| Formula | Symmetry | Case | Functional | Remark | Result |
|---|---|---|---|---|---|
| MgZn3S3Te | P3m1 | +2.25% shear strain between [0001] and [1-100] | PBEsol | - | hole mass (harmonic mean over directions) 0.290 m_e; energy relative to the unstrained cell 0.647 meV/atom; shear stress 0.409 GPa |
| tetragonal Pd6AuCr | P4/mmm | - | MACE-MPA-0 (machine-learned potential) | not the ground state | formation energy -0.07 eV per atom |